{"compound": "SnMoTe4", "space_group": "P21/m", "system": "at 2 GPa", "method": "PBE+D3(BJ)", "longest distance from Sn to its first shell of neighbours [Å]": 2.976, "change in volume [%]": -3.958}
{"compound": "tetragonal MnFe₃", "space_group": "P4/mmm", "method": "DFT-PBEsol", "remark": "without LO-TO splitting", "top optical phonon [cm-1]": 295}
{"compound": "HfCo5NiGe6", "space_group": "Cmm2", "system": "+0.75% uniaxial strain along [100]", "method": "SevenNet-l3i5 (machine-learned potential)", "energy relative to the unstrained cell [meV/atom]": 0.370, "uniaxial stress, positive in tension [GPa]": 1.186}
{"compound": "Bi4O3Se3", "system": "sheet", "method": "DFT-PBEsol", "calculated smallest direct gap [eV]": 0.895}